{"formula": "KCuPO4 (potassium copper phosphate)", "sg": "Cmce", "xc": "r2SCAN+U", "net magnetic moment [μB per atom]": 0.00}
{"formula": "As2Ba3Bi2Pd4", "sg": "P-3m1", "xc": "r2SCAN+rVV10", "electrons per atom (filled shells, Ba 5p)": 6.0, "band centre from the Fermi level (filled shells, Ba 5p) [eV]": -13.47, "electrons per atom (filled shells, Pd 4d)": 9.4, "band centre from the Fermi level (filled shells, Pd 4d) [eV]": -2.93, "electrons per atom (filled shells, Bi 6s)": 1.8, "band centre from the Fermi level (filled shells, Bi 6s) [eV]": -11.30}
{"formula": "Al4Cu2Sc3", "sg": "C2/m", "xc": "DFT-r2SCAN", "elastic constant (C11) [GPa]": 175, "elastic constant (C12) [GPa]": 59.7, "elastic constant (C13) [GPa]": 42.5, "elastic constant (C22) [GPa]": 205, "elastic constant (C23) [GPa]": 51.8, "elastic constant (C33) [GPa]": 166}
{"formula": "GaRh4Sc3", "sg": "R-3m", "xc": "DFT-r2SCAN", "field gradient Vzz (Ga) [×10²¹ V/m²]": -0.19, "field gradient's asymmetry (Ga)": 0.00, "quadrupole coupling size (Ga) [MHz]": 0.781, "highest NQR line (Ga) [MHz]": 0.391}
{"formula": "CaCu6Sb4", "sg": "P-6", "xc": "DFT-r2SCAN", "field gradient Vzz (Ca) [×10²¹ V/m²]": -0.30, "field gradient's asymmetry (Ca)": 0.00, "quadrupole coupling size (Ca) [MHz]": 0.296, "highest NQR line (Ca) [MHz]": 0.063}
{"formula": "Ag3AuIn2", "sg": "Cmmm", "xc": "DFT-r2SCAN", "absorption of a small sphere in water (400 to 700 nm) [μm²/μm³]": 14, "absorption of a small sphere in water (700 to 1350 nm) [μm²/μm³]": 2.0}
{"formula": "C17H18N2O", "sg": "P21", "xc": "r2SCAN+rVV10", "electrons per atom (filled shells, N 2p)": 3.4, "band centre from the valence band top (filled shells, N 2p) [eV]": -4.91}
{"formula": "InSe3V", "sg": "P21/m", "xc": "r2SCAN + spin-orbit coupling", "orbital moments (spins along [0.43 0 1], V) [μB]": -0.020, "orbital moments (spins along b, V) [μB]": -0.027}
{"formula": "C10H10FeN4O10", "sg": "P-1", "xc": "r2SCAN+rVV10", "net magnetic moment [μB per atom]": 0.11}
{"formula": "C6H14N8O2", "sg": "C2/c", "xc": "r2SCAN+rVV10", "gap slope with pressure [meV/GPa]": -173, "calculated gap slope with log volume [eV]": 2.59, "calculated least direct gap slope with log volume [eV]": 2.39, "hydrostatic bulk modulus [GPa]": 14.9}
{"formula": "Li3CeSe3", "sg": "R-3", "xc": "DFT-r2SCAN", "electrons per atom (filled shells, Ce 5d)": 1.8, "electrons per atom (filled shells, Ce 4f)": 1.2, "band centre from the valence band top (filled shells, Ce 4f) [eV]": -0.22, "electrons per atom (filled shells, Se 4p)": 5.0, "band centre from the valence band top (filled shells, Se 4p) [eV]": -2.70}
{"formula": "Ag3Au4In2", "sg": "C2/m", "xc": "DFT-r2SCAN", "elastic constant (C11) [GPa]": 145, "elastic constant (C12) [GPa]": 108, "elastic constant (C13) [GPa]": 91.9, "elastic constant (C22) [GPa]": 133, "elastic constant (C23) [GPa]": 97.4, "elastic constant (C33) [GPa]": 146}
{"formula": "AsCrRh5", "sg": "P4/mmm", "xc": "DFT-r2SCAN", "plasma frequency [eV]": 4.11, "rms Fermi velocity [×10⁵ m/s]": 3.45, "resistivity times mean free path [×10⁻¹⁶ Ω m²]": 10.9, "lowest plasma frequency [eV]": 3.33, "highest plasma frequency [eV]": 4.45, "resistivity times mean free path along best axis [×10⁻¹⁶ Ω m²]": 9.49}
{"formula": "Nd7O4Se8V", "sg": "Pbam", "xc": "DFT-r2SCAN", "hole mass (along c) [m_e]": 8.3, "hole mass (along b) [m_e]": 46}
{"formula": "TaRu3", "sg": "R-3m", "xc": "DFT-r2SCAN", "formation energy [eV per atom]": -0.20}
{"formula": "Nb14TaZn", "sg": "P4/mmm", "xc": "DFT-r2SCAN", "formation energy [eV per atom]": 0.00}